Calculated properties

| Formula | Space group | System | Theory | Remark | Result |
|---|---|---|---|---|---|
| AlTi | #123 | He trapped at a vacancy of Al, 5 Ti and 7 Al around He, after a single Ti atom has migrated from its regular site to one normally occupied by Al | r2SCAN+rVV10 on rescaled r2SCAN geometries | not checked against measurements; run without spin, though r2SCAN would give the crystal moments | binding energy Eb between the vacancy and the He interstitial (zero-point vibrations omitted, positive if binding is favourable) 2.17 eV; zero-point-corrected vacancy binding energy E_bind of interstitial He (ZPE from r2SCAN, positive when binding is favorable) 2.22 eV |
| an antiparallel bilayer of GaSe-type GaTe in AbbA CbbC stacking | - | sites lettered from the bottom, anions in capitals | rev-vdW-DF2 | not checked against measurements | VBM relative to the vacuum level above -5.071 eV; conduction band edge Ec relative to the vacuum level on the upper side -4.188 eV |
| amorphous 3:1:1 indium-gallium-zinc oxide | - | O atom (bonded to 2 In and 1 Ga; to 3 In and 1 Ga without the defect; 1.82 Å from the defect) at interstitial H (charge -1; as a hydroxyl; nearest metals Ga at 2.5 Å, In at 2.7 Å, Ga at 2.7 Å, In at 2.9 Å and Ga at 3.1 Å) | HSE06 on r2SCAN geometries | such values missed their lab check; a learned potential made the glass; it may ionize in a larger cell; metals trap two of the electrons, and in HSE06 such forms are almost never as stable as charge +1; includes a lasting rearrangement of the glass | ¹⁷O C_Q -3.54 MHz |
| the reaction CH2CH* → CH2C* + H* on Al/Cu-terminated θ-CuAl2(101) | - | - | r2SCAN+rVV10//rev-vdW-DF2 | not checked against measurements; the surface itself rearranges | ΔE of reaction with adsorbates at infinite separation 0.58 eV |
| amorphous 5:1:3 indium-gallium-zinc oxide | - | Zn atom (bonded to 3 O and 1 H; to 4 O without the defect; 1.74 Å from the defect) at an O vacancy holding one H (charge +1; as H on metal; the missing O was bonded to 1 In, 1 Ga and 1 Zn; nearest metals Ga at 1.7 Å, Zn at 1.8 Å, In at 2.3 Å, Zn at 3.4 Å and In at 3.5 Å) | LAK on r2SCAN geometries | such values missed their lab check; a learned potential made the glass; the sign means little, as η is near 1 | C_Q(⁶⁷Zn) -20.5 MHz |
| polar orthorhombic (Pca21) Hf0.5Zr0.5O2 with Ti on 12.5% of the cation sites | - | clamped to the polar phase's (001) plane at -2% biaxial strain, in its own lowest orientation, one quasi-random Hf14Zr14Ti4O64 cell | DFT (LDA) | not checked against measurements | calculated bandgap (counting any defect levels) 2.99 eV |
| Sn on Ga's site with added H near the interface of amorphous SiO2 on β-Ga2O3(-201) | - | 2.6 Å into the β-Ga2O3 from interface 1 | hybrid DFT (HSE06) | one site in one model; not checked against measurements | binding energy (positive if bound) relative to a free H atom (Fermi level at the VBM of β-Ga2O3) 5.06 eV; binding energy (positive if bound) relative to a free H atom (Fermi level at mid-gap of β-Ga2O3) 2.96 eV |
| reaction Ti(N(CH3)2)2Cl* → Ti(N(CH3)2)Cl* + N(CH3)2* on Si/Ti-terminated Ti5Si3(0001) | - | - | RPBE//rev-vdW-DF2 | this method puts whole depositions too far uphill; the program warned about an electronic state | ΔE of reaction with adsorbates at infinite separation 0.14 eV |
| OH-terminated α-cristobalite SiO2(101) with 4.9 OH nm⁻² as single silanols | - | reaction O-H* + Si(OEt)4 + MeNH2 → O-Si(OEt)3* + EtOH + MeNH2 (first ligand exchange), 1.63 nm² supercell | RPBE//r2SCAN+rVV10 | r2SCAN+rVV10 missed its lab check on barriers | forward barrier from the adsorbed state 1.10 eV; transition-state energy relative to the separated reactants 0.83 eV; back-reaction barrier from the surface-bound products 1.26 eV; overall Ea (max. rise from any state to a later state, incl. desorption) 1.10 eV |
| gaseous ZrFCl2 | - | name: dichlorofluorozirconium | binary-encounter-Bethe (BEB) theory on G0W0 levels//ωB97X-D3(BJ) | not checked against measurements | maximum total electron-impact ionization cross section 12.3 Å²; electron energy at the ionization cross section maximum 74 eV |
| pre-reaction complex of the gas-phase protolysis TaBr4F + HF → TaBr3F2 + HBr | - | multiplicity = 1 | PBE0-D3(BJ)//ωB97X-D3(BJ) | not checked against measurements | H − H(separated reactants) at 298 K -22.9 kJ mol⁻¹ |
| alpha-GaN | - | Si–Mn complex (Si_Ga–Mn_Ga), charge +1, spin 2, about Cs symmetry, nucleus: Ga with 4 N at 1.93 to 2.01 Å, 3.13 Å from the atom with the most spin, mean of 2 alike | DD-PBE0 on HSE06 geometries | - | ⁶⁹Ga quadrupolar coupling constant CQ 14.1 MHz; atomic spin population (Voronoi partitioning) 0.004 electrons |
| reaction Ru(dmbd)(CO)3* → Ru(dmbd)(CO)2* + CO* on Al-terminated RuAl(100) precovered with 4.3 C2H5 per nm² | - | 1.61 nm² cell, dmbd: 2,3-dimethylbutadiene | rev-vdW-DF2 | the saddle has no imaginary mode on a rigid slab | TS Ru···C distance (bond cleavage) 3.03 angstrom; net QTAIM charge on the adsorbate in the transition state -2.43 e; ZPE correction to Ea,fwd -0.05 eV |
| fifth transition state in the aqueous cleavage of the Si-Si bond of SiHF2-SiH3 (a cluster model of silicon) by NH2O⁻ | - | 3 further explicit waters, etchant at 1 mol/L, associative path; at this point: H transfer | ωB97M-V/SMD//B3LYP-D4 | - | partial charge on the central Si from IAO population analysis 1.72 e; charge of the departing Si atom in the intrinsic atomic orbital basis -0.06 e |
| N substituting for the Ge atom at a dangling-bond site (three Ge back bonds) near the GeO2/Ge(001) interface | - | Ge side of interface 1, d = 0.8 Å | HISS | one site in one model; shallow levels aren't counted | stable charge state throughout the Ge band gap 0.00 e |
| acetylacetone (enol) adsorbed on Si(111), with one F on each top Si atom | - | 0.87 intact molecules per nm² | r2SCAN+rVV10 | not checked against measurements; an idealized termination | energy of adsorption, negative when adsorption is favorable -0.38 eV |
| a single Hf adatom on bare β-Si3N4(0001) | - | - | r2SCAN+rVV10 | this method missed its lab check on metal adatoms; a lower site may have been missed; the surface is metastable, as it has a lower form; one such structure, met by chance | adsorption energy of the atom from vacuum, after it has incorporated into or reconstructed the surface -9.876 eV |
| La/Ta co-substituted Pca2₁ HfO2 (La on 6.25% of cation sites, Ta on 6.25% of cation sites) | - | in-plane lattice fixed to the polar phase's (001) plane at +2% biaxial strain, most stable orientation of this phase, one Hf28La2Ta2O64 special quasirandom structure | r2SCAN+rVV10 | not checked against measurements | shortest pseudocubic lattice parameter 4.998 angstrom; intermediate edge length of the pseudocubic cell 5.159 angstrom; longest edge of the pseudocubic cell 5.360 angstrom |
| an α-In2Se3-type monolayer of GaInSeTe2 (Te-Ga-Se-In-Te from the bottom) | - | the polar form is the one with its fourfold metal below, in a form with the polarity reversed, on its own relaxed lattice | DFT (r2SCAN) | not checked against measurements; the gap closes away from the polar form, so it's sensitive to the k-mesh | total energy minus that of the polar structure 550.36 meV per 5-atom cell |
| theta-Al2O3 | - | H–H complex (H_i–H_i), charge -1, spin 1/2, about C1 symmetry, nucleus: O with 3 Al at 1.76 to 1.83 Å, 2.53 Å from the atom with the most spin | hybrid DFT (HSE06) | this charge is never the stable one | a_iso(¹⁷O) -30.9 MHz; anisotropic part b of the ¹⁷O hyperfine interaction (A∥ = a_iso + 2b) -6.39 MHz; ¹⁷O CQ 3.63 MHz; ηQ 0.32; atomic spin population (Voronoi partitioning) 0.038 electrons; s contribution to the site's PAW-sphere spin magnetisation 0.004 electrons |
| Cu | #225 | Ni-N pair (Ni on Cu's site and interstitial N), supercell of 108 sites, pair distance 4.04 Å, 1 shared host neighbour, N with 6 neighbouring Cu | RPBE on rescaled r2SCAN geometries | not checked against measurements | pair binding energy (positive when binding is favorable) -0.007 eV |
| amorphous GaZnO_x (Ga/Zn = 5/1) | - | O atom (bonded to 3 Ga; 2.56 Å from the defect) at interstitial H (charge -1; as H on metal; nearest metals Ga at 1.7 Å, Zn at 1.7 Å, Ga at 3.0 Å, Ga at 3.1 Å and Ga at 3.2 Å) | HSE06 on r2SCAN geometries | such values missed their lab check; a learned potential made the glass; usually not the lowest form at this charge; includes a lasting rearrangement of the glass | ¹⁷O C_Q 5.19 MHz |
| amorphous GaZnO_x (Ga/Zn = 2/1) | - | O atom (bonded to 2 Ga and 1 Zn; to 2 Ga and 2 Zn without the defect; 2.99 Å from the defect) at an O vacancy holding one H (charge +1; as H on metal; the missing O was bonded to 2 Ga and 2 Zn; nearest metals Ga at 1.7 Å, Ga at 2.2 Å, Zn at 2.5 Å, Zn at 2.5 Å and Zn at 2.9 Å) | HSE06 on r2SCAN geometries | such values missed their lab check; a learned potential made the glass | ¹⁷O C_Q 3.30 MHz |
| one Mg adatom at the triangular-microfaceted B step of the Ti(0001) surface | - | - | transition-state theory on PBEsol | the same calculation in r2SCAN+rVV10 missed its lab check on barriers; the program warned about an electronic state; the prefactor is assumed, and may be tenfold off | exchange rate per path for step descent at 25 °C 320 s⁻¹; exchange rate per path for step descent at 100 °C 32000 s⁻¹; exchange rate per path for step descent at 250 °C 6e+06 s⁻¹; exchange rate per path for step descent at 400 °C 1.1e+08 s⁻¹ |